First-principles data

Calculations on the NbVN₃ (001) surface in Cmcm, orthorhombic with r2SCAN yield an E_surf of 1.49 J/m². Calculations on a H interstitial defect (Hᵢ) in Ta₂MoN₃ in P6̄2m, hexagonal with r2SCAN yield an interstitial hydrogen binding energy of -1.51 eV, a relaxation volume of one H interstitial of 3.2 Å^3 and a change in total magnetic moment of the cell on adding one H atom of 0.00 Bohr magnetons.